Within r2SCAN on r2SCAN+rVV10 geometries, a free-standing (010) slab of polar orthorhombic (Pca21) ZrO2 with 6 cation layers (unpassivated film, in-plane lattice biaxially strained by +1.5%, c is the polar axis) (remark: not checked against measurements; it may have no barrier to the lower form; only metastable) is found to have a surface formation energy (mean of both faces, relative to the equally strained crystal) of 1.79 J m-2, an energy relative to the unstrained bulk monoclinic (P21/c) phase of 574.9 meV per cation and a magnitude of the vacuum-level offset between the two faces of 0.00 eV.